First-principles data

1. LiNi3O4 (C2/m, no. 12): r²SCAN+U maximum on-site magnetic moment 1.66 μB, μ_0M_s 0.17 T, energy gain of the FM state over the most stable alternative spin configuration -77 meV per magnetic atom
2. Cr8Al3B6 (Cmmm): DFT-r2SCAN (remark: the magnetic order is undecided) maximum on-site magnetic moment 3.18 μB, μ_0M_s 0.06 T, magnitude of the spin polarisation of the Fermi-level density of states 5 %, energy gain of the FM state over the most stable alternative spin configuration -77 meV per magnetic atom
3. ScCrC2 (Pmmn, no. 59): DFT-r2SCAN (remark: the magnetic order is undecided) maximum on-site magnetic moment 1.21 μB, μ_0M_s 0.31 T, magnitude of the spin polarisation of the Fermi-level density of states 3 %, energy gain of the FM state over the most stable alternative spin configuration 5 meV per magnetic atom
4. L12 Fe3Al: DFT-r2SCAN maximum on-site magnetic moment 2.58 μB, μ_0M_s 1.74 T, magnitude of the spin polarisation of the Fermi-level density of states 47 %, energy gain of the FM state over the most stable alternative spin configuration 136 meV per magnetic atom; vs measured: Fe3Al (D03, Fm-3m): ordered moment = 1.46 μB (for Fe, Fe1 site); Fe3Al (Fm-3m): saturation magnetisation = 1.1 T (293 K)
5. LiBa5Au (P-6m2, no. 187): DFT-r2SCAN maximum on-site magnetic moment 0.09 μB, μ_0M_s 0.01 T
6. Co2AsS3 (P2_1, no. 4): DFT-PBEsol (remark: the magnetic order is undecided) maximum on-site magnetic moment 0.21 μB, μ_0M_s 0.05 T, magnitude of the spin polarisation of the Fermi-level density of states 7 %, energy gain of the FM state over the most stable alternative spin configuration 1 meV per magnetic atom
7. BaHoCu2O5 (P4/mmm, no. 123): DFT-r2SCAN (remark: 4f moments left out) maximum on-site magnetic moment 0.64 μB, μ_0M_s 0.00 T, magnitude of the spin polarisation of the Fermi-level density of states 0.0 %, energy gain of the FM state over the most stable alternative spin configuration -70 meV per magnetic atom
8. Fe4AlB4 (Immm, no. 71): DFT-r2SCAN maximum on-site magnetic moment 2.01 μB, μ_0M_s 1.03 T, magnitude of the spin polarisation of the Fermi-level density of states 40 %, energy gain of the FM state over the most stable alternative spin configuration 34 meV per magnetic atom